DFT results

GaIn₃P₂As₂ in P3m1, V_In⁰ (next to 4 P), 32-atom cell, from the pure elements; DFT (PBEsol) (remark: doubtful); E_form: 3.79 eV
galena (PbS) in Fm-3m, (001) surface, 9.0 Å film; AM05; specific surface energy: 0.24 J/m²
ordered Ga₀.₂Al₀.₈As in Cm, S_As (next to 3 Al and 1 Ga), 1 in 15; r2SCAN meta-GGA (remark: doubtful: it includes the strain energy of another functional's geometry); substitution energy: 0.54 eV
MoN in P6₃/mmc, Ti_Mo (site 1 of 2), 1 in 16; DFT (PBE) (remark: doubtful: it includes the strain energy of another functional's geometry); substitution energy: -3.07 eV
AlInPSb in R3m, As_P, 1 in 7; PBE+D3; substitution energy: -0.02 eV
Sn₂TiSSe₅ in P3m1, V_Ti⁰, 36-atom cell, from the pure elements; r2SCAN+rVV10 (remark: doubtful: it includes the strain energy of another functional's geometry); E_form: 6.00 eV
MoW₂ in I4/mmm; DFT (PBEsol); cell volume per atom: 15.6 Å3/atom
(101̄0)-oriented Ba₃NBi surface in P6₃/mmc, 13.5 Å film; AM05; ionization potential: 2.32 eV
SnVS₄ in P2/m; r2SCAN meta-GGA; calculated band gap E_g: 0.00 eV
GeSSe in P3m1; DFT-LDA; ΔE_f: -0.24 eV per atom
(112̄0)-oriented ordered Mg₀.₅Zn₀.₅Te surface in R3m, 4.4 Å film; PBEsol+D3; ionization potential: 5.65 eV
ordered CdSe₀.₅Te₀.₅ in P4̄m2; PBE+D3(BJ); calculated largest eigenvalue gap in the neighborhood of the Fermi level: 0.444 eV; calculated HOMO-LUMO gap: 0.444 eV